Calculated properties

Task: estimate the r2SCAN on HSE06 geometries result for the (H_i + Zn_Al) complex in corundum (Al2O3) (charge +1, spin 1/2, about C1 symmetry, nucleus: O with 3 Al at 1.87 to 1.90 Å and 1 Zn at 2.23 Å, 2.63 Å from the atom with the most spin).
Answer: quadrupolar coupling constant χ of oxygen-17 2.78 MHz and ∫(ρ↑ − ρ↓) dV over the atom's Voronoi cell 0.045 electrons

Task: estimate the DD-PBE0 on HSE06 geometries result for the (N_O + N_O) complex in ferroelectric orthorhombic HfO2 (charge +3, spin 1/2, on the O site with 3 Hf at a mean 2.10 Å and the O site with 4 Hf at a mean 2.18 Å, about C1 symmetry, nucleus: O with 3 Hf at 2.02 to 2.10 Å, 2.87 Å from the atom with the most spin) (remark: the electron may be partly the host's own; the sign means little, as η is near 1).
Answer: quadrupolar coupling constant χ of oxygen-17 1.01 MHz

Q: What does r2SCAN on HSE06 geometries give for the (Si_Zr + La_Zr) complex in monoclinic ZrO2 (charge 0, spin 1/2, about C1 symmetry, nucleus: O with 1 Si at 1.69 Å, 1 Zr at 2.20 Å and 1 La at 2.55 Å, 2.13 Å from the atom with the most spin) (remark: a lower, rearranged state exists)?
A: The quadrupolar coupling constant χ of oxygen-17 is 4.97 MHz and the ∫(ρ↑ − ρ↓) dV over the atom's Voronoi cell is 0.262 electrons.

Task: estimate the r2SCAN on HSE06 geometries result for the (H_i + W_Hf) complex in ordered Hf0.5Zr0.5O2 (Pc) (polar orthorhombic phase, Hf and Zr in alternate (001) planes, charge +1, spin 1, about C1 symmetry, nucleus: O with 1 H at 0.97 Å, 1 W at 2.13 Å, 1 Hf at 2.27 Å and 1 Zr at 2.36 Å, 2.13 Å from the atom with the most spin).
Answer: quadrupolar coupling constant χ of oxygen-17 -5.79 MHz and ∫(ρ↑ − ρ↓) dV over the atom's Voronoi cell 0.046 electrons